compound	space group	system	theory	remark	substitution energy E_sub [eV]
CaLaPdCu	F-43m, #216	point defect Ba_La, 1 out of 8	r2SCAN+SOC	doubtful	0.75
chalcopyrite copper aluminium diselenide	-	substitutional B on the Cu site, 1 in 8	BEEF-vdW	doubtful: it includes the strain energy of another functional's geometry	4.28
V₅Se₄	I4/m, #87	point defect Rh_V (12-fold site), 1 out of 15	HSE06	doubtful: the cell isn't fully relaxed	0.08
Ta6W5Al	C2/m	Zr substituting for W (site 3 of 3), 1 in 10	HSE06	-	1.08
SnSiC2	R3m	Bi substituting for Sn, 1 in 7	r2SCAN+D3(BJ)	doubtful: it includes the strain energy of another functional's geometry	2.14
Mg2SiO4	Fd-3m	Pt substituting for Mg, 1 in 16	SCAN	doubtful: it includes the strain energy of another functional's geometry	7.84
Sr2HfTiO6	C2/m	Ta substituting for Ti, 1 in 4	MACE-MPA-0 (machine-learned potential)	-	0.13
Au5Cu4Al	P4/mmm	Pd substituting for Au (next to 2 Au and 8 Cu), 1 in 20	PET-OMAD-S (machine-learned potential)	-	-0.24
MgCd₅Te₆	P2, #3	point defect Bi_Cd (site 3 of 3), 1 out of 10	HSE06	doubtful: it includes the strain energy of another functional's geometry	2.57
BaN₆	P2₁/m, #11	point defect La_Ba, 1 out of 4	r2SCAN	-	1.35
vesignieite (BaH₂Cu₃V₂O₁₀)	C2/m, #12	point defect P_O (site 1 of 4), 1 out of 20	GAM	not the ground state; doubtful: it includes the strain energy of another functional's geometry	2.73
Ga₅AlSb₆	Pm, #6	point defect As_Sb (site 5 of 6), 1 out of 12	HSE06	doubtful: it includes the strain energy of another functional's geometry	-0.22
VSn₃S₆Se₂	P2/m, #10	point defect Ga_Sn (site 2 of 3), 1 out of 6	r2SCAN	doubtful: it includes the strain energy of another functional's geometry	0.32
InGaAl₃N₅	Cm, #8	point defect Ge_Al (site 2 of 3), 1 out of 9	LDA	doubtful: it includes the strain energy of another functional's geometry	3.84
NiAl₂O₄	I4₁/amd, #141	point defect Ag_Ni, 1 out of 4	WC	doubtful: it includes the strain energy of another functional's geometry	1.61
Zr2TiC3	I4/mmm	V substituting for Ti, 1 in 5	r2SCAN	-	1.33